First-principles data

Calculations on a phosphorus dopant on an oxygen site in rock-salt MgO (charge 0, spin 1/2, about D3d symmetry, nucleus: Mg with 6 O at 2.09 to 2.12 Å, 3.61 Å from the atom with the most spin, mean of 2 alike) with HSE06 (remark: the isotropic part lacks core polarization) yield a smallest-magnitude principal value of the ²⁵Mg hyperfine tensor of 0.30 MHz, a magnesium-25 hyperfine interaction along the principal axis of second-strongest coupling of 0.57 MHz and a largest-magnitude principal value of the ²⁵Mg hyperfine tensor of 0.57 MHz.